crystal & space group & system & functional & remark & lowest resonant phonon-scattering frequency, sharp or broad, from the scattering phase shifts [THz] \\
\hline
AlN & - & Al-site Ca, charge -1 & r2SCAN + T-matrix & not checked against measurements; the defect's scattering is probably a little low; a charged defect's resonance can depend on the cell's size & 4.7 \\
InP & - & In-site Mg, charge -1 & r2SCAN + T-matrix & not checked against measurements; the defect's scattering is probably a little low; a charged defect's resonance can depend on the cell's size; the change in the bonds probably reaches beyond the atoms calculated & 3.0 \\
C & Fd3̄m & Mn on a lattice site, charge +1, 2 unpaired electrons & r2SCAN + T-matrix & not checked against measurements; leaves out scattering by the defect's spin or reorientation & 7.2 \\
cubic BAs & - & Cr interstitial, neutral & HSE06 (partly with r2SCAN force constants) + T-matrix & not checked against measurements; from a small supercell, whose images affect the defect strongly & 8.0 \\
GaInZnO₄ & R3m & In-site As, ordered model, neutral & PBEsol (partly with r2SCAN force constants) + T-matrix & not checked against measurements; the real, disordered material conducts heat much less well & 1.8 \\
GaN & - & Ga-site Cr, neutral, 3 unpaired electrons & PBEsol (partly with r2SCAN force constants) + T-matrix & not checked against measurements; leaves out scattering by the defect's spin or reorientation; from a small supercell, whose images affect the defect strongly; the force constants are rough; sensitive to a small gap between the defect's levels & 3.1 \\
3C-SiC & F4̄3m & C-site Be, charge +4, Be relaxed off the site, like an interstitial beside a vacancy & r2SCAN + T-matrix & not checked against measurements; the defect's scattering is probably a little low; a charged defect's resonance can depend on the cell's size & 6.3 \\
alpha-Al₂O₃ & - & Mg interstitial, charge +2 & r2SCAN + T-matrix & not checked against measurements; the defect's scattering is probably a little low; a charged defect's resonance can depend on the cell's size & 7.3 \\
zinc-blende BP & F-43m & interstitial Cl, charge +1 & PBEsol (partly with r2SCAN force constants) + T-matrix & not checked against measurements; from a small supercell, whose images affect the defect strongly & 2.9 \\
monoclinic Ga₂O₃ & - & Cu interstitial, charge +1 & PBEsol (partly with r2SCAN force constants) + T-matrix & not checked against measurements; the defect's scattering is probably a little low; a charged defect's resonance can depend on the cell's size & 1.9 \\
rutile SnO₂ & - & O-site As, charge +5, As relaxed off the site, like an interstitial beside a vacancy & r2SCAN + T-matrix & not checked against measurements; the defect's scattering is probably a little low; a charged defect's resonance can depend on the cell's size; its structure depends on the supercell's size & 2.1 \\
MgO & - & Mg-site Zr, charge +1, 1 unpaired electron & PBEsol (partly with r2SCAN force constants) + T-matrix & not checked against measurements; the defect's scattering is probably a little low; a charged defect's resonance can depend on the cell's size; leaves out scattering by the defect's spin or reorientation; sensitive to a small gap between the defect's levels & 5.1 \\
BN & F-43m & interstitial As, charge +3 & r2SCAN + T-matrix & not checked against measurements; the defect's scattering is probably a little low; a charged defect's resonance can depend on the cell's size & 7.4 \\